Simulation summary

Calculations on an F atom (in C5HF6O2; bonded to C; one of 6 alike) of reacted hexafluoroacetylacetone (enol) (split into C5HF6O2 (on Zn) and H (on O)) on unfunctionalized (10-10) face of ZnO in the wurtzite structure (coverage 0.75 × 10¹⁴ cm⁻²) with PBEsol ΔSCF on r2SCAN+rVV10 geometries (remark: its lab check passed, but had no case like this; other products may be lower) yield a F 1s core-level binding energy (CLBE, from the surface's pre-adsorption vacuum level, aligned to one measured peak) of 692.91 eV.
Calculations on an F atom (bonded to C; F-C 1.30 Å; one of 2 alike) of intact adsorbed hexafluorobutadiene on pristine (001) facet of m-HfO2 (coverage 0.95 × 10¹⁴ cm⁻²) with PBEsol ΔSCF on r2SCAN+rVV10 geometries (remark: its lab check passed, but had no case like this; the surface is metastable, as it has a lower form; at best metastable, as a reacted form is lower; a bond of the surface opens) yield a F 1s core-level binding energy (CLBE, from the surface's pre-adsorption vacuum level, aligned to one measured peak) of 693.99 eV.
Calculations on an F atom (bonded to 3 La of the surface) of reacted F2 (split into 2 × F (on La)) on hydroxylated (0001) surface of hexagonal La2O3 with 10.0 OH groups per nm² (coverage 0.83 × 10¹⁴ cm⁻²) with PBEsol ΔSCF on r2SCAN+rVV10 geometries (remark: its lab check passed, but had no case like this; one of several forms of this termination; the surface is metastable, as it has a lower form; other products may be lower; a little less sure, as it converged slowly) yield a F 1s core-level binding energy (CLBE, from the surface's pre-adsorption vacuum level, aligned to one measured peak) of 687.49 eV.
Calculations on an F atom (in C5HF6O2; bonded to C; one of 6 alike) of reacted hexafluoroacetylacetone (enol) (split into C5HF6O2 (on Mg) and H (on O)) on clean (100) surface of MgO (coverage 0.71 × 10¹⁴ cm⁻²) with r2SCAN ΔSCF on r2SCAN+rVV10 geometries (remark: its lab check passed, but had no case like this; other products may be lower) yield a F 1s core-level binding energy (CLBE, from the surface's pre-adsorption vacuum level, aligned to one measured peak) of 693.02 eV.